DFT results

- AlB3N4 (Imm2), at 1 GPa: PBE+D3 computed VBM–CBM gap 3.07 eV
- WMoB4 (R-3m), +0.75% biaxial strain in the (10-10) plane: LDA computed VBM–CBM gap 0.00 eV
- WMoO6 (Pm), -1.2% uniaxial strain along [010]: PBE0@PBE computed VBM–CBM gap 3.85 eV
- cubic perovskite sodium metatantalate, +3% uniaxial strain along [001]: GW (G₀W₀@PBE) computed VBM–CBM gap 3.30 eV [measured: unstrained NaTaO3 (orthorhombic, Pnma): band gap = 4.1 eV (direct)]